Calculated properties

crystal  symmetry  observed  theory  result
TlAl3Te5  Cm  -  HSE06  calculated min. direct gap 1.58 eV
LiV2F6  R3  -  r2SCAN+U  calculated min. direct gap 0.29 eV
silver tantalate (AgTaO3)  R-3c, No. 167  AgTaO3 (perovskite type): density 9.244 g/cm³ (X-ray cell volume)  HSE06  calculated min. direct gap 3.57 eV; crystallographic density Dx 9.20 g/cc
magnesium fluorozirconate (MgZrF6)  R-3, No. 148  -  r2SCAN0  calculated min. direct gap 10.58 eV; crystallographic density Dx 3.06 g/cc; decomposition energy ΔEd (compound minus competing phases) -3 meV/atom
Li2Te  P63/mmc  -  HSE06  calculated min. direct gap 3.29 eV
Rb2PdS3  C2/c, No. 15  -  optB86b-vdW  calculated min. direct gap 0.70 eV
LiBeN  P21/c  -  HSE06  calculated min. direct gap 4.44 eV
wurtz-stannite Ag2HgGeS4  Pmn21, No. 31  -  HSE06  calculated min. direct gap 1.32 eV
Li2CrO2F  P-3m1, No. 164  -  r2SCAN+U  calculated min. direct gap 3.63 eV
Ba2AgSb  Fm-3m  -  HSE06  calculated min. direct gap 0.93 eV
PbLa2Se4  I-42d, No. 122  PbLa2Se4 (I-43d): band gap 1.26 eV (p-type)  HSE06+D3  calculated min. direct gap 2.55 eV; crystallographic density Dx 7.40 g/cc; decomposition energy ΔEd (compound minus competing phases) -7 meV/atom
Tl2ThCl6  Fm-3m, No. 225  -  HSE06  calculated min. direct gap 5.16 eV
VMoF5  C2/c, No. 15  -  r2SCAN+U  calculated min. direct gap 2.74 eV
Ag2Be3S4  P-4m2  -  PBE  calculated min. direct gap 1.24 eV
NaYTeSe  P21/m, No. 11  -  HSE06  calculated min. direct gap 2.06 eV; crystallographic density Dx 4.63 g/cc; decomposition energy ΔEd (compound minus competing phases) 13 meV/atom
AlGeTe  P-3m1, No. 164  -  HSE06  calculated min. direct gap 1.25 eV